DFT results

Crystal, Case, Method, Remark, Result
α-cristobalite SiO2(101) with 4.9 single silanols per nm², "etch step (*CH2)(*O)2SiF + HF(g) + HF(g) → (*CH2)(*O)SiF2 + *OH + HF(g) (HF breaking the Si-O back bond, with a second HF as the proton's relay; CH2 in place of one of the site's O neighbours), 1.63 nm² cell", rev-vdW-DF2//r²SCAN+rVV10, r2SCAN+rVV10 missed its lab check on barriers; a higher saddle may lie on the way, activation barrier (from the adsorbed state) 1.66 eV; transition-state energy (relative to the separated reactants) 0.37 eV; reverse barrier (from the adsorbed products) 0.69 eV
(100) face of tungsten with one nitrogen atom incorporated substitutionally in its first atomic layer, N relaxes off the site, r²SCAN+rVV10 on rescaled rev-vdW-DF2 geometries, "the same calculation in rev-vdW-DF2 missed its lab check on pure metals; metastable, as the impurity lies over 1 eV lower away from the site", "substitution energy (N taken from gaseous NH3 minus 3/2 H2, W returned to solid W) -0.22 eV; segregation energy (from the like site 4.6 Å deep, negative if this site is favored) -3.51 eV"
bare Mo(110) surface, "reaction Mo(CO)6 → Mo(CO)5* + CO* at a full inhibitor layer of aniline (bound by aniline → C6H6N* + ½ H2; 2.6 per nm²), 1.54 nm² cell", rev-vdW-DF2//r²SCAN+rVV10, not checked against measurements, "transition-state energy (relative to the separated reactants) 1.05 eV; activation barrier (from the adsorbed state) 1.47 eV; shift of the transition-state energy by the inhibitor (inhibited less uninhibited surface, each at its best site) 5.67 eV; reaction energy (from the separated reactants to the adsorbed products) -0.45 eV"
AlMe3 adsorbed on β-Si3N4(0001) with 6.0 F and 6.0 NH per nm², "coverage 0.67 per nm², intact", RPBE-D3//r²SCAN+rVV10, "not checked against measurements; counts from the monomer, though the vapour can be largely dimers; at best metastable, as a reacted form is lower in r2SCAN+rVV10", adsorption energy (negative if bound) -0.58 eV
gaseous AlMe, name: methylaluminium, ωB97X-D3(BJ), -, Hirshfeld charge on the Al atom 0.24 e; Hirshfeld charge on the methyl ligand -0.24 e
bare Ru(0001), "surface Ru atom (bonded to 9 Ru, and to Ta of the adsorbate; 0.1 Å above the adsorbate-free surface's top heavy atom) beside reacted Ta(NMe2)5 (split into C8H24N4Ta (on Ru) and C2H6N (on Ru)), coverage 0.99 per nm²", RPBE ΔSCF on r²SCAN+rVV10 geometries, "its lab check passed, but had no case like this; other products may be lower", "core-level Ru 3d5/2 binding energy (from the Fermi level, calibrated to one measured line) 279.68 eV; core-level Ru 3d5/2 binding-energy shift (relative to the substrate's own line) -0.31 eV"
gas-phase protolysis Pt(acac)2 + HI → Pt(acac)I + Hacac, "Hacac: acetylacetone (enol), acac: acetylacetonate", r²SCAN-D4//ωB97X-D3(BJ), the same calculation in ωB97M-V missed its lab check on activation energies; the saddle lies below the separated products, "activation enthalpy at 298 K (from separated reactants, singlet path) 92.5 kJ/mol"
"Rh(CH2CHCH2)(CO)2* → Rh(CH2CHCH2)(CO)* + CO* on Si-terminated RhSi(011) (MnP-type, b < a < c)", -, harmonic transition-state theory on RPBE//rev-vdW-DF2, -, "log10 of the forward rate constant in s⁻¹ (200 °C) 9.4; log10 of the forward rate constant in s⁻¹ (300 °C) 10.1; log10 of the forward rate constant in s⁻¹ (400 °C) 10.6; log10 of the backward rate constant in s⁻¹ (300 °C, per site at unit coverages) 5.2; log10 of the reaction probability per collision from the gas (300 °C) -0.9"
clean (0001)-oriented α-Al2O3 surface, "surface Al atom (bonded to 3 O, and to Cl of the adsorbate; 0.2 Å above the adsorbate-free surface's top heavy atom) beside intact adsorbed Cl2, coverage 0.73 per nm²", HSE06 ΔSCF on r²SCAN+rVV10 geometries, "its lab check passed, but had no case like this; at best metastable, as a reacted form is lower", core-level Al 2p3/2 binding-energy shift (relative to the substrate's own line) 0.31 eV
freestanding anatase (I41/amd) TiO2 (112) slab with 6 cation layers, with 1 H2O taken up on each face per 29 Å² cell, one-shot HSE06 on r²SCAN+rVV10 orbitals and geometries, this method missed its lab check; sensitive to the arrangement of H; the k-mesh can miss a band edge, "ionisation energy (from the bulk band edge, mean of both faces) 8.04 eV"
amorphous InGaZnO4 of low density (5.53 g/cm³), "O atom (of a hydroxyl; neighbours Ga at 1.88 Å (which has 4 O), In at 2.18 Å (5 O); H at 0.988 Å; 0.99 Å from the defect) at interstitial H (charge +1; as a hydroxyl; nearest metals Ga at 2.3 Å, In at 2.8 Å, In at 2.9 Å, In at 3.2 Å and In at 3.3 Å)", r²SCAN with a full core hole, such values missed their lab check; a learned potential made the glass, shift of the onset of the O K-edge absorption (relative to the same atom without the defect) 1.80 eV; shift of the centroid of the O K-edge absorption (relative to the same atom without the defect) 0.94 eV
adsorbed Rh(CH3C(O)CHC(CH2)O)(CO)2 on the (111) surface of rhodium, -, rev-vdW-DF2, -, longest Rh-C bond length within the adsorbate 2.03 Å
gas-phase dissociative ionization e⁻ + Hmmp → (CH3)2COH + CH2OMe⁺ + 2 e⁻, parent molecule: 1-methoxy-2-methyl-2-propanol, CCSD(T)//ωB97X-D3(BJ), -, thermochemical threshold energy at 0 K 10.55 eV
a-In–Ga–Zn–O with cation ratio In:Ga:Zn = 4:1:1, "O atom (bonded to 3 In and 1 Ga; to 2 In and 1 Ga without the defect; 3.09 Å from the defect) at interstitial H (charge +1; as a hydroxyl; nearest metals Zn at 2.3 Å, In at 2.6 Å, Ga at 2.7 Å, In at 2.7 Å and In at 2.9 Å)", r²SCAN, "not checked against measurements; a learned potential made the glass; includes a lasting rearrangement of the glass; without the cell's charged background, about 0.2 eV higher per unit of positive charge; with the core hole its sign may differ", initial-state O 1s binding-energy shift (relative to its element's mean in the defect-free film) -0.12 eV; initial-state O 1s binding-energy shift (relative to the same atom without the defect) -0.15 eV
amorphous In-Ga oxide (In:Ga = 2:1), "O atom (bonded to 4 In at 2.07 to 2.28 Å), defect-free, quenched sample 2", r²SCAN, such values missed their lab check; a learned potential made the glass, quadrupole coupling C_Q of ¹⁷O -1.80 MHz; field-gradient asymmetry η 0.27
gas-phase dissociation SnMe(CF3)⁺ → Sn(CF3)⁺ + CH3, -, ωB97M-V//ωB97X-D3(BJ), not checked against measurements, dissociation energy at 0 K 1.56 eV